According to r2SCAN meta-GGA, IrRh2Ti3 (P4/mmm, no. 123) has a wavelength of the dip in R(λ) of 500 nm and a reflectance at the dip of 50 %.
According to r2SCAN meta-GGA, Ni2ZnAl2 (P-3m1) has a wavelength of the dip in R(λ) of 420 nm and a reflectance at the dip of 38 %.
At the r2SCAN meta-GGA level, Cu4Y3Ge4 (Immm, no. 71) shows a wavelength of the dip in R(λ) of 500 nm and a reflectance at the dip of 35 %.
At the r2SCAN meta-GGA level, CsSn4O8 (I4/m) shows a wavelength of the dip in R(λ) of 660 nm and a reflectance at the dip of 2 %.
According to r2SCAN meta-GGA, HoMnGe (Pnma) has a wavelength of the dip in R(λ) of 610 nm and a reflectance at the dip of 42 %.
According to r2SCAN meta-GGA, IrRuMnNb (F-43m, no. 216) has a wavelength of the dip in R(λ) of 430 nm and a reflectance at the dip of 56 %.
According to r2SCAN meta-GGA, ordered Cu3Ga0.5Al0.5 (Pmm2, no. 25) has a wavelength of the dip in R(λ) of 450 nm and a reflectance at the dip of 33 %.
According to r2SCAN meta-GGA, SrAu3Sn (I4mm) has a wavelength of the dip in R(λ) of 600 nm and a reflectance at the dip of 66 %.
According to r2SCAN meta-GGA, AlFe2Si (Pm-3m, no. 221) has a wavelength of the dip in R(λ) of 440 nm and a reflectance at the dip of 40 %.
At the r2SCAN meta-GGA level, Pt2MnMo (P4/mmm, no. 123) shows a wavelength of the dip in R(λ) of 580 nm and a reflectance at the dip of 60 %.
At the r2SCAN meta-GGA level, AuSnNb2S4 (P-3m1) shows a wavelength of the dip in R(λ) of 520 nm and a reflectance at the dip of 35 %.
According to r2SCAN meta-GGA, BaIrAl4 (Pmma) has a wavelength of the dip in R(λ) of 430 nm and a reflectance at the dip of 45 %.
According to r2SCAN meta-GGA, ZnRh2Sr (R-3m, no. 166) has a wavelength of the dip in R(λ) of 440 nm and a reflectance at the dip of 41 %.
At the r2SCAN meta-GGA level, Al6Pd5 (Immm, no. 71) shows a wavelength of the dip in R(λ) of 480 nm and a reflectance at the dip of 25 %.
At the r2SCAN meta-GGA level, La3AgIn3Ge2 (P-62m) shows a wavelength of the dip in R(λ) of 520 nm and a reflectance at the dip of 53 %.
According to r2SCAN meta-GGA, InZnPt2 (P4/mmm, no. 123) has a wavelength of the dip in R(λ) of 560 nm and a reflectance at the dip of 42 %.
At the r2SCAN meta-GGA level, PtSrSi2 (R-3m, no. 166) shows a wavelength of the dip in R(λ) of 400 nm and a reflectance at the dip of 28 %.
At the r2SCAN meta-GGA level, Nb5Rh6Ga (Immm) shows a wavelength of the dip in R(λ) of 500 nm and a reflectance at the dip of 55 %.
According to r2SCAN meta-GGA, Cu2AuZn2 (P4/mbm) has a wavelength of the dip in R(λ) of 620 nm and a reflectance at the dip of 60 %.
According to r2SCAN meta-GGA, RuNi2Sc3 (P4/mmm, no. 123) has a wavelength of the dip in R(λ) of 550 nm and a reflectance at the dip of 36 %.
At the r2SCAN meta-GGA level, GaTi3N (P4/mbm, no. 127) shows a wavelength of the dip in R(λ) of 390 nm and a reflectance at the dip of 43 %.
According to r2SCAN meta-GGA, AlPd3Ba3 (Cmcm, no. 63) has a wavelength of the dip in R(λ) of 400 nm and a reflectance at the dip of 38 %.
According to r2SCAN meta-GGA, ScZnSn (P63/mmc) has a wavelength of the dip in R(λ) of 490 nm and a reflectance at the dip of 49 %.
According to r2SCAN meta-GGA, HfTi2Ru (P4/mmm) has a wavelength of the dip in R(λ) of 400 nm and a reflectance at the dip of 53 %.